Relaxed structures from a DFT study of the aqueous cleavage of the Si-C bond of Si(OH)2F-CH3 (a cluster model of a low-k organosilicate) by OH⁻ with N(CH3)4⁺; 3 further explicit waters, its parts already together

They can include metastable forms and fragments. Learned potentials proposed many of the starting structures.

The reactants' complex (5 C, 1 F, 24 H, 1 N, 6 O and 1 Si atoms, singlet), relaxed in B3LYP-D4 in a continuum of water:
38
pbc="F F F"
O 1.659 1.989 -0.277
Si 2.091 0.724 0.688
O 0.992 0.317 1.767
F 2.288 -0.54 -0.356
C 3.788 1.052 1.353
O 1.722 0.278 4.336
C -1.754 -0.532 -0.556
N -1.361 -0.961 -1.937
C -0.386 -2.097 -1.848
C -0.723 0.189 -2.656
C -2.579 -1.405 -2.689
O 0.134 -2.202 1.952
O -1.259 1.599 2.124
O -0.901 2.931 -0.21
H 0.717 2.296 -0.29
H -0.382 1.109 2.018
H 4.492 1.306 0.544
H 4.179 0.168 1.883
H 3.767 1.893 2.064
H 0.987 -0.157 4.792
H -0.854 -0.224 -0.016
H -2.227 -1.382 -0.049
H -2.456 0.305 -0.638
H 0.501 -1.749 -1.307
H -0.119 -2.406 -2.866
H -0.864 -2.924 -1.31
H -0.435 -0.145 -3.66
H -1.452 1.006 -2.72
H 0.158 0.509 -2.09
H -3.282 -0.565 -2.74
H -3.03 -2.249 -2.154
H -2.275 -1.711 -3.697
H 0.471 -1.265 1.867
H 1.45 0.291 3.374
H -1.147 2.158 2.907
H 0.696 -2.602 2.63
H -1.458 2.503 -0.878
H -1.146 2.493 0.647

The products' complex (5 C, 1 F, 24 H, 1 N, 6 O and 1 Si atoms, singlet), relaxed in B3LYP-D4 in a continuum of water:
38
pbc="F F F"
O 2.103 -0.228 -0.752
Si 1.087 -0.225 -2.034
O 0.792 -1.833 -2.292
F 2.009 0.219 -3.312
C 3.107 3.288 -1.663
O -0.187 0.697 -1.942
C -1.461 -0.185 1.286
N -1.201 -1.614 1.655
C -1.639 -2.506 0.533
C 0.265 -1.808 1.902
C -1.967 -1.959 2.897
O 1.69 1.667 1.142
O -2.628 -0.291 -2.217
O -0.393 2.687 -0.268
H 1.977 0.467 -0.055
H 0.143 -2.058 -2.974
H 3.629 3.894 -2.418
H 3.11 3.818 -0.7
H 3.616 2.321 -1.55
H -0.321 1.944 -0.951
H -2.539 -0.056 1.134
H -0.919 0.041 0.362
H -1.109 0.455 2.103
H -1.456 -3.547 0.824
H -1.059 -2.25 -0.361
H -2.708 -2.34 0.354
H 0.437 -2.86 2.159
H 0.81 -1.539 0.991
H 0.566 -1.157 2.731
H -3.036 -1.821 2.696
H -1.758 -3.003 3.157
H -1.64 -1.292 3.703
H 2.428 2.295 1.128
H 0.941 2.144 0.695
H -2.903 -0.047 -3.112
H -1.699 0.076 -2.127
H -0.158 3.496 -0.746
H 2.069 3.115 -1.981

An intermediate (5 C, 1 F, 24 H, 1 N, 6 O and 1 Si atoms, singlet), relaxed in B3LYP-D4 in a continuum of water:
38
pbc="F F F"
O 0.741 -3.572 1.015
Si 1.306 -2.123 0.321
O -0.32 -1.424 0.383
F 2.972 -2.771 0.48
C 1.476 -2.042 -1.55
O 0.465 0.951 2.92
C -0.828 1.032 -2.291
N -0.513 2.115 -1.303
C -1.47 2.036 -0.151
C -0.643 3.451 -1.969
C 0.89 1.941 -0.801
O -1.706 -0.822 2.556
O 1.809 -0.833 1.307
O -0.934 -3.468 3.232
H 1.454 -4.213 1.154
H -0.932 -1.854 -0.229
H 1.871 -1.051 -1.832
H 2.171 -2.798 -1.945
H 0.506 -2.154 -2.06
H -0.408 0.509 2.941
H -0.723 0.065 -1.789
H -1.856 1.174 -2.645
H -0.121 1.107 -3.125
H -2.488 2.166 -0.537
H -1.224 2.833 0.56
H -1.361 1.055 0.324
H -1.672 3.56 -2.331
H -0.412 4.231 -1.234
H 0.063 3.493 -2.807
H 1.573 1.996 -1.656
H 0.966 0.966 -0.311
H 1.104 2.744 -0.087
H -1.215 -1.035 1.705
H -2.608 -0.596 2.287
H 2.742 -0.912 1.552
H 0.984 0.353 2.333
H -1.321 -2.573 3.137
H -0.339 -3.536 2.449
